Computed values

S_Si point defect in layer 1 of Si$_{0.5}$Ge$_{0.5}$/a-Ti$_{0.50}$(Si,Ge)0.50 interface sample 1 (site 2, coordination environment: 1 Ti, 3 Ge, 1 Si)
functional: PET-MAD (a learned potential, unrelaxed)
energy change on segregation from the bulk: -0.794 eV